DFT results

GaAl2AsSb2 in P3m1, trigonal by PET-OMat-S (machine-learned potential) → elastic constant C44 24.79 GPa, Voigt-Reuss-Hill Poisson ratio ν_VRH 0.255, Vickers hardness (empirical model) 4.499 GPa, longitudinal wave velocity of the polycrystalline aggregate 4.552 km/s, S-wave velocity of the polycrystalline material 2.611 km/s, Debye temperature from elastic constants 284.4 K
InGa2P3 in I-4m2, tetragonal, +2.4% biaxial strain in the (001) plane by GFN1-xTB (tight binding) → E_strain 7.956 meV per atom, mean biaxial stress (tension positive) 2.209 GPa